First-principles data

Cs$_{4}$WO$_{5}$ (space group I4, tetragonal)
functional: DD-PBE0
calculated band gap E$_{g}$: 5.59 eV

Ti$_{5}$W (space group P6/mmm, hexagonal)
functional: GGA-PBEsol
calculated band gap E$_{g}$: 0.00 eV

LaCa$_{6}$ (space group R$\bar{3}$, rhombohedral)
functional: HSEsol
calculated band gap E$_{g}$: 0.00 eV

Pb$_{4}$HgSe$_{5}$ (space group R$\bar{3}$m, rhombohedral)
functional: r²SCAN
calculated band gap E$_{g}$: 0.64 eV